Computed values

When the gas-phase dissociative electron attachment e⁻ + GeHFCl → GeFCl + H⁻ is calculated with B2GP-PLYP-D3(BJ)//ωB97X-D3(BJ) (remark: not checked against measurements), the 0 K thermochemical limit for the reaction is 0.60 eV. When dissociative electron attachment to gas-phase Rh(allyl) yielding allyl⁻ and Rh is calculated with ωB97M-V//ωB97X-D3(BJ) (remark: not checked against measurements; a ground state's spin is unsure; an atom's spin-orbit lowering may be too small), the 0 K thermochemical limit for the reaction is 2.56 eV. We ran CCSD(T)//ωB97X-D3(BJ) on the gas-phase dissociative electron attachment e⁻ + Nb(SH)3 → Nb(SH)2 + SH⁻ (remark: not checked against measurements; the neutral has a lower form) and found that its 0 K thermochemical limit for the reaction is 1.30 eV. When the gas-phase dissociative ionization e⁻ + AlMe(iBu) → Al(iBu) + CH3⁺ + 2 e⁻ is calculated with PBE0-D3(BJ)//ωB97X-D3(BJ) (remark: not checked against measurements), the 0 K thermochemical limit for the reaction is 12.04 eV. When the gas-phase dissociative electron attachment e⁻ + CuH(vtms) → Cu(vtms)⁻ (as loosely held pieces) + H (vtms: vinyltrimethylsilane) is calculated with B2GP-PLYP-D3(BJ)//ωB97X-D3(BJ) (remark: not checked against measurements), the 0 K thermochemical limit for the reaction is 2.63 eV. When dissociative electron attachment to gas-phase Mo(O)HCl yielding Mo(O)H⁻ + Cl is calculated with B2GP-PLYP-D3(BJ)//ωB97X-D3(BJ) (remark: not checked against measurements; a ground state's spin is unsure), the 0 K thermochemical limit for the reaction is 3.66 eV. When the gas-phase dissociative electron attachment e⁻ + SiMe2(OH)2 → SiMe2(OH)⁻ + OH is calculated with B2GP-PLYP-D3(BJ)//ωB97X-D3(BJ) (remark: not checked against measurements), the 0 K thermochemical limit for the reaction is 4.85 eV. We ran B2GP-PLYP-D3(BJ)//ωB97X-D3(BJ) on the loss of F⁻ from PF5 on gas-phase electron attachment to leave neutral PF4 (remark: not checked against measurements) and found that its 0 K thermochemical limit for the reaction is 2.15 eV. We ran PBE0-D3(BJ)//ωB97X-D3(BJ) on ion-pair production in the gas phase (e + OCH3 → CH3⁺ + O⁻ + e) (parent molecule: methoxy radical) (remark: not checked against measurements) and found that its 0 K thermochemical limit for the reaction is 12.55 eV. When the gas-phase ion-pair formation e⁻ + InMe2(nBu) → InMe(nBu)⁺ + CH3⁻ + e⁻ is calculated with PBE0-D3(BJ)//ωB97X-D3(BJ) (remark: not checked against measurements), the 0 K thermochemical limit for the reaction is 8.19 eV. When the gas-phase dissociative ionization e⁻ + 4-NCC6H4NH2 → C7H4N (SMILES N#Cc1cc[c]cc1) + NH2⁺ + 2 e⁻ (parent molecule: 4-aminobenzonitrile) is calculated with ωB97M-V//ωB97X-D3(BJ), the 0 K thermochemical limit for the reaction is 15.70 eV. We ran CCSD(T)//ωB97X-D3(BJ) on the loss of F⁻ from WH2F3 on gas-phase electron attachment to leave neutral WH2F2 (remark: not checked against measurements; a ground state's spin is unsure) and found that its 0 K thermochemical limit for the reaction is 1.39 eV. We ran PBE0-D3(BJ)//ωB97X-D3(BJ) on the gas-phase ion-pair formation e⁻ + SnMe3(OCH2CF3) → SnMe3⁺ + OCH2CF3⁻ + e⁻ (remark: not checked against measurements) and found that its 0 K thermochemical limit for the reaction is 7.52 eV. When the Au⁺ + Cl + 2e⁻ channel of gas-phase AuCl electron ionization is calculated with ωB97M-V//ωB97X-D3(BJ) (remark: not checked against measurements), the 0 K thermochemical limit for the reaction is 11.87 eV. We ran PBE0-D3(BJ)//ωB97X-D3(BJ) on the gas-phase dissociative electron attachment e⁻ + MgEt(OH) → Mg(OH) + C2H5⁻ (remark: not checked against measurements) and found that its 0 K thermochemical limit for the reaction is 2.64 eV. We ran r2SCAN-D4//ωB97X-D3(BJ) on the gas-phase dissociative ionization e⁻ + AlMe(NMe2) → Al(NMe2)⁺ + CH3 + 2 e⁻ (remark: not checked against measurements) and found that its 0 K thermochemical limit for the reaction is 9.47 eV. We ran r2SCAN-D4//ωB97X-D3(BJ) on the gas-phase DEA channel RhF(CO)3 + e⁻ → RhF(CO)2⁻ + CO (remark: not checked against measurements) and found that its 0 K thermochemical limit for the reaction is -0.78 eV. We ran B2GP-PLYP-D3(BJ)//ωB97X-D3(BJ) on the gas-phase ion-pair formation e⁻ + Zr(OMe)4(OH2) → Zr(OMe)4⁻ + H2O⁺ + e⁻ (remark: not checked against measurements) and found that its 0 K thermochemical limit for the reaction is 13.48 eV. When the gas-phase ion-pair formation e⁻ + SiH2(iBu) → SiH2⁻ + iBu⁺ (rearranged) + e⁻ is calculated with CCSD(T)//ωB97X-D3(BJ) (remark: not checked against measurements), the 0 K thermochemical limit for the reaction is 8.14 eV. We ran ωB97M-V//ωB97X-D3(BJ) on ion-pair production in the gas phase (e + MoHF2 → MoHF⁺ + F⁻ + e) (remark: not checked against measurements) and found that its 0 K thermochemical limit for the reaction is 10.48 eV. We ran B2GP-PLYP-D3(BJ)//ωB97X-D3(BJ) on the loss of Cl⁻ from GeClI on gas-phase electron attachment to leave neutral GeI (remark: not checked against measurements) and found that its 0 K thermochemical limit for the reaction is 0.40 eV. When the gas-phase dissociative electron attachment e⁻ + Nb(NtBu)(OH)3 → Nb(NtBu)(OH)2 + OH⁻ is calculated with r2SCAN-D4//ωB97X-D3(BJ) (remark: not checked against measurements), the 0 K thermochemical limit for the reaction is 3.41 eV. When the gas-phase dissociative ionization e⁻ + SiMe2(NH2) → SiMe(NH2)⁺ + CH3 + 2 e⁻ is calculated with CCSD(T)//ωB97X-D3(BJ) (remark: not checked against measurements), the 0 K thermochemical limit for the reaction is 10.00 eV. We ran CCSD(T)//ωB97X-D3(BJ) on the gas-phase dissociative electron attachment e⁻ + VOBr2 → VBr2⁻ + O (remark: not checked against measurements; some of this molecule's thresholds have a large triples correction) and found that its 0 K thermochemical limit for the reaction is 4.43 eV. We ran CCSD(T)//ωB97X-D3(BJ) on the gas-phase ion-pair formation e⁻ + SiMe2(OMe)2 → SiMe(OMe)2⁺ + CH3⁻ + e⁻ (remark: not checked against measurements) and found that its 0 K thermochemical limit for the reaction is 9.95 eV. We ran ωB97M-V//ωB97X-D3(BJ) on electron-impact ion-pair formation from gas-phase Nb(OH)2 yielding Nb(OH)⁺ and OH⁻ (remark: not checked against measurements) and found that its 0 K thermochemical limit for the reaction is 10.28 eV. We ran PBE0-D3(BJ)//ωB97X-D3(BJ) on PF3⁻ formation from Mo(CO)5(PF3) by gas-phase DEA with loss of neutral Mo(CO)5 (remark: not checked against measurements) and found that its 0 K thermochemical limit for the reaction is 1.86 eV. When the loss of I⁻ from PdI2 on gas-phase electron attachment to leave neutral PdI is calculated with ωB97M-V//ωB97X-D3(BJ) (remark: not checked against measurements; unsure, as CCSD(T) disagrees), the 0 K thermochemical limit for the reaction is -1.60 eV. We ran r2SCAN-D4//ωB97X-D3(BJ) on the gas-phase dissociative electron attachment e⁻ + ZnHI → ZnI + H⁻ (remark: not checked against measurements) and found that its 0 K thermochemical limit for the reaction is 2.51 eV. We ran CCSD(T)//ωB97X-D3(BJ) on the gas-phase ion-pair formation e⁻ + AlMe(OH)2 → AlMe(OH)⁺ + OH⁻ + e⁻ (remark: not checked against measurements) and found that its 0 K thermochemical limit for the reaction is 10.41 eV. We ran B2GP-PLYP-D3(BJ)//ωB97X-D3(BJ) on the InF⁺ + OH + 2e⁻ channel in electron ionization of gas-phase InF(OH) (remark: not checked against measurements) and found that its 0 K thermochemical limit for the reaction is 11.49 eV. When ion-pair production in the gas phase (e + ZrClBr → ZrBr⁺ + Cl⁻ + e) is calculated with B2GP-PLYP-D3(BJ)//ωB97X-D3(BJ) (remark: not checked against measurements), the 0 K thermochemical limit for the reaction is 8.33 eV.